First-principles data

alpha-Al2O3, interstitial iron atom, spin magnetic moments of 2 and 1 μB in charge states +4 and +3, respectively / r2SCAN (remark: an unsure charge correction; one charge would lose its carrier to a band; such energies were too low in their lab check) / classical (Franck-Condon) emission energy for radiative electron capture at charge +4: 6.39 eV / vertical photoionization energy for hole emission from charge state +4: 0.76 eV
monoclinic HfO2 in P21/c, N on O's site next to Ta on Hf's site, on the O site with 4 Hf neighbours at a mean 2.20 Å, net spin 1 μB at charge -1 and 2 μB at charge -2 / HISS (remark: the pair isn't bound at some charges; the host also self-traps holes; such values missed their lab check) / E_em for hole capture at q = -2 (vertical, if radiative): 5.37 eV